Computed values

r²SCAN with the gap of HSE06, with independent particles predicts that rhombohedral ScInSnSe4 in R3m, No. 160 (gap: HSE06, wavelength: 365, period: 100, width: 30, height: 150) has a real part of the film's complex refractive index at 365 nm of 3.80 and a film extinction coefficient at 365 nm of 2.10.
r2SCAN gives orthorhombic Cs2VSe3 in Cmcm, No. 63 a shear modulus of elasticity of 11 GPa and an E of 28 GPa.
strained cells' levels (r²SCAN, without spin-orbit coupling) predicts that orthorhombic LaAsS in Pnma, No. 62 (temperature: 900, bands: hse06, carriers: electrons, doping: 19) has a conduction-band deformation potential of 2.7 eV.
r²SCAN+rVV10 gives the (100) facet of orthorhombic NaPrSnSe3 in Imm2, No. 44 a γ_surf of 0.45 J/m².
r2SCAN gives cubic phosphorus (P) in I2_13, No. 199 a volumetric mass density of 2.64 g/cm3 and an atomization energy per atom of 3.33 eV per atom. Experiment gives P (white, I-43m) a cohesive energy of 315 kJ/mol (enthalpy of atomization at 298 K). Experiment gives P (yellow, I-43m) a density of 1819 kg/m³, or 1.819 g/cm³ (293 K).
HSE06+D3 predicts that 1T-GeS2 in P-3m1 has a calculated min. direct gap of 2.11 eV, a calculated band gap in the presence of spin-orbit coupling of 1.47 eV, a volumetric mass density of 4.04 g/cm3 and an energy above the lowest-energy combination of other phases of 93 meV/atom. Measurements on GeS2 (amorphous) find an optical gap of 3.07 eV (298 K, Tauc gap). Measurements on GeS2 (orthorhombic, Fdd2) find a density of 2.94 g/cm³ (single crystal).
G₀W₀@r²SCAN, with spin-orbit coupling where it matters, at 300 K gives orthorhombic hafnium oxide (HfO2) in Pbcn, No. 60 (start: r²SCAN, carriers: holes) a G0W0 hole density-of-states effective mass of 8.25 m₀.
r2SCAN gives Au3Sn2Si3P6 in I-43m a V/N of 19.7 A^3/atom.